Computed values

Ag1 Al1 S1 Se1 [Cc, #9] by revPBE (remark: doubtful: it includes the strain energy of another functional's geometry) -> heat of formation -0.65 eV per atom